{"compound": "atomic Cl adsorbed on Si-terminated MnP-type RhSi(011) (axes b < a < c) precovered with 8.8 Cl per nm²", "system": "surface cell area 1.58 nm²", "method": "RPBE//rev-vdW-DF2", "remark": "the same calculation in rev-vdW-DF2 missed its lab check on clean surfaces", "adsorption energy (negative if bound) [eV]": -1.83, "change in adsorption energy from the clean surface (positive if weaker) [eV]": 1.47}
{"compound": "amorphous In-Ga-Zn oxide (In:Ga:Zn = 5:1:3)", "system": "In atom (bonded to 6 O; 3.48 Å from the defect) at an O vacancy with one H 3.8 Å away (charge -1; as H on metal; the missing O was bonded to 1 Ga and 2 Zn; the metals nearest to the vacant site are In at 1.6 Å, In at 1.8 Å, Zn at 1.9 Å, Zn at 3.5 Å and In at 3.6 Å)", "method": "HSE06 on r2SCAN geometries", "remark": "such values missed their lab check, which had only other elements; a learned potential made the glass; it may ionize in a larger cell; metals trap two of the electrons, and in HSE06 such forms are almost never as stable as charge +1", "quadrupole coupling C_Q of ¹¹⁵In [MHz]": 276}
{"compound": "RuSi (ruthenium monosilicide)", "space_group": "No. 221", "system": "Ga dopant on a Ru site (GaRu)", "method": "optB86b-vdW on r2SCAN geometries", "remark": "not checked against measurements; may not be converged with the cell's size", "solution energy (against bulk Ga and bulk Ru) [eV]": 3.85}
{"compound": "bare Al(111) surface", "system": "ordered monolayer of the phosphonic acid C8H19O3P (R-PO(OH)2 → RPO3H* + ½ H2, R = octyl), molecular coverage 4.84 nm⁻², 1 per periodic cell", "method": "rev-vdW-DF2", "remark": "not checked against measurements; a thicker slab binds a little more weakly", "reaction energy per molecule (from the uncoated surface and the gas, negative if favourable) [eV]": -3.02, "reaction energy per area (from the uncoated surface and the gas, negative if favourable) [eV/nm²]": -14.6}
{"compound": "hydroxylated rutile-phase SnO2(110) bearing 4.7 terminal and 4.7 bridging OH groups per nm²", "system": "reaction O-H* + O-SnBr3* → (O)2SnBr2* + HBr (later ligand exchange; following O-H* + SnBr4 → O-SnBr3* + HBr; the grafted Sn is bonded to one O and one OH of the surface), 1.29 nm² surface cell", "method": "r2SCAN+rVV10", "remark": "sensitive to the slab's thickness", "H-Br distance at the transition state (a bond that the reaction forms) [Å]": 1.43, "Sn-O distance at the transition state (a bond that the reaction forms) [Å]": 1.96, "O-H distance at the transition state (a bond that the reaction breaks) [Å]": 2.44, "Sn-Br distance at the transition state (a bond that the reaction breaks) [Å]": 4.20, "lower bound on the transition state's imaginary frequency [cm-1]": 175}
{"compound": "free-standing (101) slab of polar orthorhombic (Pca21) HfO2 with 8 cation layers", "system": "polar axis along c, 3 H2O adsorbed on each surface per 36 Å² cell", "method": "one-shot HSE06 on r2SCAN+rVV10 orbitals and geometries", "remark": "not checked against measurements; the bare film is only metastable; it may have no barrier to the lower form; sensitive to the arrangement of H; only metastable", "change in ionisation energy from the bare film (from the bulk band edge, mean of both faces) [eV]": -0.51}
{"compound": "I-covered Si(100) at 5.1 I atoms/nm², starting from the clean p(2×2) buckled-dimer surface", "system": "reaction I(g) → I(surface), 1.18 nm² surface cell", "method": "HSE06//r2SCAN+rVV10", "remark": "r2SCAN+rVV10 missed its lab check on metals", "mean reaction energy (from zero up to this coverage) [eV]": -2.80}
{"compound": "hexagonal La2O3", "space_group": "P-3m1", "system": "N on O's site next to Sr on La's site, charge +3, spin 1/2, on the O site with 4 La at a mean 2.39 Å, about C1 symmetry, nucleus: O with 6 La at 2.60 to 2.80 Å, 3.23 Å from the atom with the most spin", "method": "r2SCAN on HSE06 geometries", "remark": "in a test radical the isotropic part was over 25% off the all-electron value", "isotropic ¹⁷O hyperfine coupling a [MHz]": -2.27, "axial ¹⁷O hyperfine coupling b (A∥ = a + 2b) [MHz]": -1.85}